Computed values

1. titanium dioxide (I41/a, No. 88), same cell size and shape as NbO2: r²SCAN+D3(BJ) hole mass (harmonic mean over directions) 2.069 m_e; vs measured: unstrained TiO2 (anatase, I41/amd): hole mass = 0.8 m_e (298 K)
2. GdCdGa (P63/mmc, No. 194): PBEsol+SOC magnetic moment 2.5 μB per atom
3. NaBrF2 (R-3m, No. 166): DFT-HSE06 electron effective mass 0.77 electron masses
4. LaTeSe2O (P4/nmm, No. 129), (001) biaxial strain, ε = +0.75%: MACE-MPA-0 (machine-learned potential) volume 24 Å³ per atom
5. Ta2Cr3Cu (R-3m, No. 166): DFT-PBEsol volume 13 Å³ per atom
6. ZnRh7 (Fm-3m): HSE12 volume 13 Å³ per atom
7. MoAg (Pmma, No. 51): WC density of states within about 0.2 eV of the Fermi level 0.849 states/eV per atom, mean Fermi velocity 3.748 10⁵ m/s
8. CrPt12Zn3 (P4/mmm, No. 123), (001) biaxial strain, ε = -0.5%: DFT-HSE06 density of states within about 0.4 eV of the Fermi level 0.594 states/eV per atom, spin polarisation near the Fermi level 4.65 %, largest spin moment on one atom 3.102 μB, energy relative to the unstrained cell 0.517 meV/atom, mean in-plane stress, positive in tension -1.369 GPa